First-principles data

At the DFT (PBEsol) level, In2MnFeO6 in P-6m2 shows a largest spin moment on one atom of 3.849 μB. According to PET-OMat-S (machine-learned potential), Sr2TiNbO6 in P4/mmm (-1.5% equibiaxial strain in (001)) has an energy relative to the unstrained cell of 6.834 meV/atom and a mean in-plane stress, positive in tension of -5.824 GPa. At the PBE+U level, Rb2MgCoF6 in P4/mmm shows a net magnetic moment of 0.00 μB/atom. At the CHGNet 0.3.0 (machine-learned potential) level, Ta2CrN3 in P-6m2 (under 4 GPa pressure) shows a volume of 9.9 Å³/atom.